First-principles data

Formula & Symmetry & System & Functional & Remark & Result \\
\hline
acid-mediated hydrolysis of the silicon–fluorine bond by aqueous H$_{3}$O⁺ on a halogen-etched silicon surface modeled as a SiH$_{2}$(SiH$_{3}$)–F cluster & - & plus 3 explicit H2O, etchant conc. 1 M, proceeding associatively & r2SCAN-D4/SMD//B3LYP-D4 & this method missed its lab check; no saddle was found, so a constrained structure stands in for it; probably too high, as the hydronium must stay beside the bond & first transition-state free energy referenced to the reactants at infinite separation (silicon–oxygen bond formation, 25 °C) 55.8 kJ mol⁻¹ \\
the reaction Al(N(CH3)2)(C2H5)2* → Al(N(CH3)2)(C2H5)* + C2H5* on Al/Sc-terminated Al3Sc(111) & - & - & harmonic transition-state theory on optB88-vdW//rev-vdW-DF2 & the same calculation in rev-vdW-DF2 missed its lab check on barriers & log10 of the forward rate coefficient in s⁻¹ at 200 °C 7.4; log10 of the forward rate coefficient in s⁻¹ at 300 °C 8.4; log10 of the forward rate coefficient in s⁻¹ at 400 °C 9.0; base-10 logarithm of the per-site reverse rate constant in s⁻¹ at 300 °C and unit coverages 7.1; log₁₀ of the surface reaction probability per collision from the gas phase at 300 °C 0.0 \\
amorphous SiO$_{2}$ surface with an OH density of 4.1 nm⁻² & - & tricarbonyl(trimethylenemethane)ruthenium adsorbed on a full inhibitor layer of (tert-butyl)(dimethylamino)dimethylsilane (bound by SiMe2(tBu)(NMe2) + H* → SiC6H15* + C2H7N; 2.1 per nm²), less one molecule per cell,, 1.45 nm² supercell & transition-state theory on ωB97M-V//r2SCAN+rVV10 & not checked against measurements; one patch of a glass that a learned potential made; the slab has a lower form; with estimated vibrations & Arrhenius activation energy of molecular desorption at 250 °C 0.63 eV; lg(k$_{des}$/s⁻¹), molecular desorption, T = 150 °C 10.0; lg(k$_{des}$/s⁻¹), molecular desorption, T = 250 °C 11.5; lg(k$_{des}$/s⁻¹), molecular desorption, T = 350 °C 12.4 \\
the gas-phase ion-pair formation e⁻ + Zr(NH2)3 → Zr(NH2)2⁺ + NH2⁻ + e⁻ & - & - & r2SCAN-D4//ωB97X-D3(BJ) & not checked against measurements & reaction threshold energy from thermochemistry at 0 K 9.79 eV \\
neutral P atom interacting with a neutral Zr atom in vacuum & - & spin treatment: unrestricted, state: lowest found & scalar-relativistic ωB97M-V & unlike r2SCAN's & 2M_S at R = 1 Å 1; 2M_S at R = 1.3 Å 1; 2M_S at R = 1.4 Å 1; 2M_S at R = 1.5 Å 1 \\
c-diindium trioxide & - & (H$_\text{i}$–F$_\text{i}$) defect complex, charge 0, C1 symmetry, local vibrational mode: the highest of 6, mainly a stretch of O-H & r²SCAN & - & change in harmonic wavenumber upon deuteration at the defect's H site -942.9 1/cm; H/D wavenumber ratio in the harmonic approximation on deuteration of the defect 1.375; ¹⁶O → ¹⁸O isotope shift of the harmonic frequency for an O atom 0.98 Å from the defect H atom -10.8 1/cm \\
polar orthorhombic (Pca21) HfO$_{2}$ with Be on 3.12% of the cation sites and compensating vacancies on 1.56% of the O sites & - & (001)-oriented film, ε = +2% (biaxial), one Hf$_{31}$BeO$_{63}$ special quasirandom structure, monodomain, x1 along the long cell axis, x3 along P referenced to fluorite & GGA-PBEsol & not checked against measurements & elastic tensor component C$_{11}$ 243 GPa; elastic tensor component C$_{22}$ 341 GPa; elastic tensor component C$_{33}$ 319 GPa; elastic tensor component C$_{23}$ 97 GPa; elastic tensor component C$_{13}$ 68 GPa; elastic tensor component C$_{12}$ 77 GPa \\
amorphous In-Ga-Zn-O (In:Ga:Zn = 1:3:6) & - & O atom (bonded to 3 Ga; 2.90 Å from the defect) at an O vacancy holding two H (charge +2; as one H on metal and a hydroxyl; the missing O was bonded to 1 Ga and 3 Zn; nearest metals Ga at 1.8 Å, Zn at 2.1 Å, Zn at 2.3 Å, Zn at 2.8 Å and Zn at 3.3 Å) & LAK on r2SCAN geometries & such values missed their lab check; a learned potential made the glass; the structure isn't a minimum in HSE06 & ¹⁷O quadrupole coupling C_Q (eQV_zz/h) 5.01 MHz \\
PdAsS & P213 & r2SCAN structure & HSE06 + Boltzmann transport with a constant relaxation time & the same calculation in r2SCAN missed its lab check on Hall coefficients for a constant mean free path; the mean Hall coefficient's sign depends on the scattering that is assumed & ordinary R$_{H}$ at 295 K (low-field limit, negative if electron-like) -4.57 ×10⁻¹⁰ m³/C \\
cubic copper & Fm$\bar{3}$m & cleavage along a (111) plane decorated with B interstitials, B areal density 4.52 nm⁻², i.e. 1 per 4 in-plane primitive cells, uncharged cell, interlayer spacing 2.06 Å at the cut & r²SCAN & - & normal traction T$_{n}$ at rigid opening δ = 2.2 Å 4.46 GPa \\
the gas-phase dissociation SiH2(OSiH3)⁺ → SiH2 + SiH3O⁺ (rearranged) & - & - & ωB97M-V//ωB97X-D3(BJ) & not checked against measurements & energy change on dissociation at 0 K 3.51 eV \\
Si2N2O & Cmc21 & Sb on Si's site, in its lowest form at each charge & HSE & the supercell may bias an open shell's anisotropy; not checked against measurements & formation energy change ΔE$_{form}$ of the defect in charge state 0 for a -1.5% hydrostatic change in cell volume 140 meV; formation energy change ΔE$_{form}$ of the defect in charge state 0 for a +1.5% hydrostatic change in cell volume -151 meV; formation enthalpy change of the defect in charge state 0 with -2% equibiaxial strain in the (001) plane 336 meV; formation enthalpy change of the defect in charge state 0 with +2% equibiaxial strain in the (001) plane -427 meV; change in defect formation energy at -1% strain under uniaxial stress along [100], charge state 0 107 meV; change in defect formation energy at +1% strain under uniaxial stress along [100], charge state 0 -116 meV \\
trisilylamine adsorbed on bare monoclinic HfO2(-111) & - & coverage 0.76 per nm², reacted: split into SiH3 (on O) and Si2NH6 (on Hf), 1 Si-N bond opened & r2SCAN+rVV10 & not checked against measurements; other products may be lower & ΔE$_{ads}$, reactive, from the gas phase (exothermic < 0) -2.66 eV \\
gas-phase reaction MoO2(acac)2 + H2 → MoO2H(acac) + Hacac & - & acac: acetylacetonato & transition-state theory on r2SCAN-D4//PBE0-D3(BJ) & not checked against measurements & log10 of the pseudo-first-order rate coefficient (s⁻¹) at 200 °C under 100 Pa of the co-reactant -11.3; log10 of the pseudo-first-order rate coefficient (s⁻¹) at 300 °C under 100 Pa of the co-reactant -8.6; log10 of the pseudo-first-order rate coefficient (s⁻¹) at 400 °C under 100 Pa of the co-reactant -6.6 \\
InGaZnO$_{4}$:Ge (R3m, 11.1% substitution on the Zn site, [Ge] = 1.4×10²¹ cm⁻³) & - & non-SOC calculation, crystal with distinct Ga and Zn layers, ordered array of charge-neutral dopants, undoped lattice constants from r2SCAN & r²SCAN & the same calculation in HSE06 missed its lab check & E$_{F}$ − E$_{VBM}$ 3.591 eV; absorption-edge blueshift 1.849 eV; electron effective mass from the plasma frequency 0.611 m0; bare plasma frequency ω$_{p}$ 2.48 eV \\
reaction Mo(NH2)(Cp)* → Mo(NH2)* + (Cp)* on Mo/N-terminated β-Mo2N(001) & - & - & harmonic transition-state theory on r2SCAN+rVV10//rev-vdW-DF2 & the same calculation in rev-vdW-DF2 missed its lab check on barriers; DFT didn't follow the whole path & log10 of the forward rate coefficient in s⁻¹ at 200 °C -3.2; log10 of the forward rate coefficient in s⁻¹ at 300 °C -0.3; log10 of the forward rate coefficient in s⁻¹ at 400 °C 1.7; base-10 logarithm of the per-site reverse rate constant in s⁻¹ at 300 °C and unit coverages 6.8 \\
wurtzite AlN with 4.17% Zn and 4.17% Zr on the cation sublattice & - & σ = 0, monodomain, single SQS configuration, Al$_{44}$Zn$_{2}$Zr$_{2}$N$_{48}$ & GGA-PBEsol & not checked against measurements & elastic tensor component C$_{11}$ 355 GPa; elastic tensor component C$_{12}$ 138 GPa; elastic tensor component C$_{13}$ 113 GPa; elastic tensor component C$_{33}$ 323 GPa; elastic tensor component C$_{44}$ 103 GPa \\
amorphous InGaZnO4 of low density (4.75 g/cm³) & - & O atom (bonded to 1 Ga and 2 Zn; 3.79 Å from the defect) at interstitial H (charge +1; as a hydroxyl; nearest metals Zn at 2.4 Å, In at 2.5 Å, Zn at 2.8 Å, Zn at 2.9 Å and Ga at 3.2 Å) & HSE06 on r2SCAN geometries & such values missed their lab check; a learned potential made the glass; includes a lasting rearrangement of the glass; the sign means little, as η is near 1 & ¹⁷O quadrupole coupling C_Q (eQV_zz/h) 4.02 MHz \\
bare (110)-oriented molybdenum surface & - & ordered monolayer of the phosphonic acid C6H7O3P (R-PO(OH)2 → RPO3H* + ½ H2, R = phenyl), 4.09 × 10¹⁴ molecules/cm², 2 per cell & rev-vdW-DF2 & this kind of calculation missed its lab check; such tilts were far too large & avg. tail tilt vs. surface normal 6.5 ° \\
[WO$_{2}$F(OH)(H$_{2}$O)$_{2}$] in aqueous solution & - & distorted octahedral coordination, spin singlet & ωB97M-V/SMD//B3LYP-D4 with no outer waters & - & HOMO level -10.889 eV; E(LUMO) (may correspond to a diffuse state) 0.642 eV; continuum solvation energy -184.7 kJ mol⁻¹; dipole magnitude 14.79 D \\
the reaction Ir(Cp)* → Ir(cyclo[CCHCHCHCH])* + H* on Ir(111) & - & - & rev-vdW-DF2 & this method missed its lab check & activation barrier relative to the adsorbed reactant 1.43 eV \\
O-precovered Ru(0001) (0.25 ML, hcp sites, 2×2) & - & C atom (bonded to 3 C, and to 2 Ru of the surface) of intact adsorbed benzaldehyde, surface coverage 0.99 nm⁻² & r2SCAN+rVV10 & a bond of the surface opens & d$_{min}$(C–C) 1.44 angstrom; longest C–C bond length 1.52 angstrom; shortest C(adsorbate)–Ru(surface) bond length 2.43 angstrom; longest C–Ru bond length to the surface 2.55 angstrom; height z (z = 0 at the top heavy atom of the adsorbate-free surface) 1.0 angstrom \\
neutral Ag atom interacting with a neutral Au atom in vacuum & - & spin treatment: unrestricted, state: lowest found & scalar-relativistic r2SCAN & - & 2M_S at R = 0.9 Å 0.00; 2M_S at R = 1.1 Å 4; 2M_S at R = 1.3 Å 0.00; 2M_S at R = 1.4 Å 0.00; 2M_S at R = 1.5 Å 0.00; 2M_S at R = 1.6 Å 0.00 \\
gaseous RuF2(CO)2 & - & name: dicarbonyldifluororuthenium & ωB97M-V//ωB97X-D3(BJ) & a ground state's spin is unsure & E(cation//cation) − E(cation//neutral) -1.18 eV; anion energy change on optimisation from the neutral molecule's geometry -1.48 eV \\